Q: What does r2SCAN give for ScMgAg<sub>4</sub> (space group C2/m)?
A: The real permittivity ε′ at 633 nm is -4.3 and the ε″(633 nm) is 13.

Q: What does r2SCAN give for Pd<sub>2</sub>CuAg<sub>6</sub> (space group C2/m)?
A: The real permittivity ε′ at 633 nm is -9.7 and the ε″(633 nm) is 11.

Task: estimate the r2SCAN result for ZrSnSb (space group Fddd).
Answer: real permittivity ε′ at 633 nm 4.6 and ε″(633 nm) 25

Task: estimate the r2SCAN result for Hf<sub>2</sub>VZn (space group P4/mmm).
Answer: real permittivity ε′ at 633 nm 7.2 and ε″(633 nm) 21

Task: estimate the r2SCAN result for LaGe5 (space group Immm).
Answer: real permittivity ε′ at 633 nm -10 and ε″(633 nm) 32

Q: What does r2SCAN give for MgIrIn (space group Pmmm)?
A: The real permittivity ε′ at 633 nm is -1.5 and the ε″(633 nm) is 4.8.

Task: estimate the r2SCAN result for La<sub>3</sub>Au<sub>9</sub>Sn<sub>2</sub> (space group Immm).
Answer: real permittivity ε′ at 633 nm -10 and ε″(633 nm) 17

Task: estimate the r2SCAN result for PtAgAu (space group P3m1).
Answer: real permittivity ε′ at 633 nm -11 and ε″(633 nm) 16

Q: What does r2SCAN give for La<sub>2</sub>Pd<sub>3</sub>Al<sub>5</sub> (space group Ibam)?
A: The real permittivity ε′ at 633 nm is -2.3 and the ε″(633 nm) is 14.

Task: estimate the r2SCAN result for Hf5In3P (space group P63/mcm).
Answer: real permittivity ε′ at 633 nm 3.0 and ε″(633 nm) 21

Task: estimate the r2SCAN result for Y<sub>3</sub>Pt<sub>4</sub>In<sub>4</sub> (space group Immm).
Answer: real permittivity ε′ at 633 nm -3.9 and ε″(633 nm) 14

Q: What does r2SCAN give for Zr<sub>4</sub>IrCu (space group I422)?
A: The real permittivity ε′ at 633 nm is -5.1 and the ε″(633 nm) is 21.

Q: What does r2SCAN give for YNiZn (space group P-62m)?
A: The real permittivity ε′ at 633 nm is -4.9 and the ε″(633 nm) is 17.

Task: estimate the r2SCAN result for Ti4Ta2Nb2Mo (space group P-1).
Answer: real permittivity ε′ at 633 nm -3.8 and ε″(633 nm) 16

Task: estimate the r2SCAN result for La<sub>2</sub>AlSi<sub>3</sub> (space group Imm2).
Answer: real permittivity ε′ at 633 nm -1.2 and ε″(633 nm) 17

Q: What does r2SCAN give for HfTi2SnC (space group P4/mmm)?
A: The real permittivity ε′ at 633 nm is 9.7 and the ε″(633 nm) is 17.

Task: estimate the r2SCAN result for LaPd2AsP (space group P4/nmm).
Answer: real permittivity ε′ at 633 nm 2.6 and ε″(633 nm) 11

Task: estimate the r2SCAN result for Ba<sub>3</sub>Cu<sub>2</sub>Sn<sub>4</sub> (space group C2/m).
Answer: real permittivity ε′ at 633 nm 1.6 and ε″(633 nm) 11

Task: estimate the r2SCAN result for ordered YNi<sub>2</sub>Ge<sub>0.5</sub>Si<sub>1.5</sub> (space group P-4m2).
Answer: real permittivity ε′ at 633 nm -2.7 and ε″(633 nm) 13

Q: What does r2SCAN give for MgTa<sub>3</sub>S<sub>6</sub> (space group P6<sub>3</sub>22)?
A: The real permittivity ε′ at 633 nm is 12 and the ε″(633 nm) is 1.2.

Task: estimate the r2SCAN result for Sc<sub>2</sub>CuSi (space group Amm2).
Answer: real permittivity ε′ at 633 nm -0.14 and ε″(633 nm) 18

Task: estimate the r2SCAN result for Ta<sub>2</sub>RuPt (space group C2/m).
Answer: real permittivity ε′ at 633 nm 1.3 and ε″(633 nm) 26

Task: estimate the r2SCAN result for Nb<sub>4</sub>AuGeC<sub>2</sub> (space group P-6m2).
Answer: real permittivity ε′ at 633 nm -1.1 and ε″(633 nm) 21

Task: estimate the r2SCAN result for Ca<sub>2</sub>RhAl<sub>3</sub> (space group P6<sub>3</sub>/mmc).
Answer: real permittivity ε′ at 633 nm -1.5 and ε″(633 nm) 21